Calculated properties

## trigonal Au3 Ca3 Mg2 in P-31m, neutral calcium vacancy (V_Ca), pure-element reservoirs, 48-atom supercell
HSE06 results
remark: doubtful: it includes the strain energy of another functional's geometry
defect formation energy: 1.91 eV

## tetragonal Ca4 Pd3 Rh1 in P4/mmm, neutral palladium vacancy (V_Pd) (site 1 of 3), pure-element reservoirs, 32-atom supercell
r2SCAN results
defect formation energy: 0.91 eV

## orthorhombic Co1 Fe2 Ni5 in Pbam, neutral cobalt antisite on the nickel site (Co_Ni) (site 3 of 3), pure-element reservoirs, 32-atom supercell
PBEsol results
defect formation energy: 0.10 eV

## Cd3Hg3S5Te in P3m1, neutral Cd interstitial, 36-atom cell, from the pure elements
r2SCAN results
defect formation energy: 0.55 eV

## trigonal Al6 Ge2 Pd1 in P31m, neutral germanium antisite on the aluminum site (Ge_Al) (11-fold site), pure-element reservoirs, 27-atom supercell
HSE06 results
remark: doubtful: it includes the strain energy of another functional's geometry
defect formation energy: 0.60 eV

## monoclinic Au1 Bi1 Se3 Sr1 in P2_1/m, neutral strontium antisite on the bismuth site (Sr_Bi), pure-element reservoirs, 24-atom supercell
MACE-MPA-0 (machine-learned potential) results
defect formation energy: -2.98 eV

## tetragonal Ag1 Au4 Ni1 in P4/mmm, neutral helium interstitial (He_i), pure-element reservoirs, 24-atom supercell
r2SCAN-L results
remark: doubtful: it includes the strain energy of another functional's geometry
defect formation energy: 3.56 eV

## Ta2WMo2 in Fmm2, neutral Ta-on-W antisite, 35-atom cell, from the pure elements
r2SCAN+SOC results
remark: doubtful: it includes the strain energy of another functional's geometry
defect formation energy: -0.15 eV

## BaNb5O8 in P4/m, neutral Nb interstitial, 28-atom cell, from the pure elements
HSE06 results
remark: doubtful: it includes the strain energy of another functional's geometry
defect formation energy: 7.44 eV

## monoclinic Ba2 La1 Se4 Y1 in P2/m, neutral yttrium antisite on the barium site (Y_Ba) (site 2 of 2), pure-element reservoirs, 32-atom supercell
N12 results
remark: doubtful: it includes the strain energy of another functional's geometry
defect formation energy: 1.10 eV

## orthorhombic Ba2 Hg1 Sb2 in Cmc2_1, neutral mercury antisite on the barium site (Hg_Ba) (7-fold site), pure-element reservoirs, 30-atom supercell
SG4 results
remark: doubtful: it includes the strain energy of another functional's geometry
defect formation energy: 3.00 eV

## cubic ordered W0.875Mo0.125 in Im-3m, neutral molybdenum vacancy (V_Mo), supercell size: 32 atoms, chemical potential limit: W-rich
r2SCAN results
remark: doubtful
defect formation energy: 3.62 eV

## Sr5Ag3 in Fmmm, neutral Sr vacancy (4-fold site), 32-atom cell, Sr-rich
HSE06 results
remark: doubtful: it includes the strain energy of another functional's geometry
defect formation energy: 0.66 eV

## trigonal Cd5 Hg1 S4 Se2 in P3m1, neutral native selenium interstitial (Se_i), pure-element reservoirs, 36-atom supercell
r2SCAN+D4 results
defect formation energy: 1.38 eV

## tetragonal Al1 Nb14 Ti1 in P4/mmm, neutral titanium antisite on the niobium site (Ti_Nb) (site 2 of 5), pure-element reservoirs, 32-atom supercell
r2SCAN+SOC results
defect formation energy: 0.11 eV

## orthorhombic Nb1 Ta2 W5 in Pmm2, neutral tungsten antisite on the tantalum site (W_Ta) (12-fold site), pure-element reservoirs, 32-atom supercell
PET-MAD-S 1.6 (machine-learned potential) results
defect formation energy: 0.03 eV